Simulation summary

Formula	Space group	System	Functional	Remark	Result
ZrPd14Sn	P4/mmm	neutral V_Pd (site 1 of 5), calculated in a cell of 32 atoms	r2SCAN+SOC	-	near-Fermi-level density of states (DOS, window half-width ≈ 0.4 eV) 0.932 states/eV per atom
In5Ga2P4As3	Cm	neutral V_In (site 2 of 5), calculated in a cell of 42 atoms	r2SCAN+D3(BJ)	-	computed largest eigenvalue gap in the neighborhood of the Fermi level 0.697 eV; computed HOMO-LUMO gap 0.000 eV
FePdAl2	P4/mmm	(110) surface, 8.3 Å film	AM05	doubtful: it includes the strain energy of another functional's geometry	surface formation energy 2.22 J m⁻²
TiMoReS6	Cm	freestanding sheet, 1 layer thick	HSE06+D3(BJ)	-	work function φ 5.59 eV
AgZn4(110)	I4/m	13.0 Å thin film	DFT (LDA)	doubtful: it includes the strain energy of another functional's geometry	surface formation energy 1.24 J m⁻²
Pt9Sn2Bi	P4/mmm	neutral V_Sn, calculated in a cell of 24 atoms	optB88-vdW	-	near-Fermi-level density of states (DOS, window half-width ≈ 0.4 eV) 0.561 states/eV per atom
BaNiSb	P2_13	-	DFT-PBEsol	-	atomic volume 26.5 Å³ per atom
Co2ZrGe2	I4/mmm	-	DFT-PBEsol	without LO-TO splitting	highest Γ-point phonon frequency 337 cm^-1
Ca3Mg2Al7	C2/m	Ga_Al (6-fold site), 1-in-21 replacement	DFT (r2SCAN)	-	near-Fermi-level density of states (DOS, window half-width ≈ 0.4 eV) 0.391 states/eV per atom
Ag5Al(010)	Cmmm	6.0 Å thin film	hybrid DFT (HSE06)	-	computed electronic band gap 0.00 eV
TaMoS4	R3m	neutral V_S (site 2 of 4), vs. pure elements, 24 atoms/cell	PET-OMAD-S (machine-learned potential)	doubtful: it includes the strain energy of another functional's geometry	formation energy E_f 3.10 eV
BaCuBiSe3	P21/m	(010) surface, 6.2 Å film	hybrid DFT (HSE06)	-	mean nearest-neighbour distance 2.640 angstrom; height difference between the highest and lowest nuclei in the film 4.702 angstrom; minimum interatomic distance 2.375 angstrom
Cu8Zn4Si4TeSe15	P1	-	PBEsol+D3(BJ)	-	computed largest eigenvalue gap in the neighborhood of the Fermi level 0.472 eV; computed HOMO-LUMO gap 0.472 eV
Ta2NiRh3	C2	-	optPBE-vdW	-	ΔHf -0.40 eV/atom
Y2Cu2Ga(100)	Immm	6.2 Å thin film	PET-OMAD-S (machine-learned potential)	-	surface formation energy 1.29 J m⁻²
LaScNi10	Pmmm	neutral La_Ni (site 1 of 5), calculated in a cell of 24 atoms	DFT (r2SCAN)	-	avg. 1NN radial relaxation around the defect (+ outward, − inward) 0.090 angstrom; displacement d_max of the most displaced host atom 0.545 angstrom
YHOS	P2_1/m	Mg_Y, 1-in-8 replacement	DFT-PBEsol	-	substitutional energy 4.17 eV
MgHfN2	R-3m	(10-10) surface, 5.5 Å film	DFT (LDA)	-	work function φ 4.21 eV
Fr2PdSe2	Immm	As_Se, 1-in-14 replacement	DFT-PBEsol	-	cell spin magnetic moment 0.966 μ_B; largest single-site spin moment (m_max) 0.260 μ_B
TaW4Ir5(110)	P4/mmm	5.9 Å thin film	hybrid DFT (HSE06)	doubtful: it includes the strain energy of another functional's geometry	surface formation energy 3.83 J m⁻²
Hf2ZnC(11-20)	R-3m	9.7 Å thin film	hybrid DFT (HSE06)	-	near-Fermi-level density of states (DOS, window half-width ≈ 0.2 eV) 0.475 states/eV per atom
Ta2NbW5	Pmm2	neutral W_Ta (12-fold site), calculated in a cell of 32 atoms	DFT (r2SCAN)	-	avg. 1NN radial relaxation around the defect (+ outward, − inward) -0.023 angstrom; displacement d_max of the most displaced host atom 0.027 angstrom
CoNiCu4(010)	Cm	3.7 Å thin film	DFT (LDA)	doubtful	near-EF spin polarization -53.87 %
VCu3O6(100)	Cmc2_1	7.9 Å thin film	hybrid DFT (HSE06)	-	net magnetization 0.20 μ_B/atom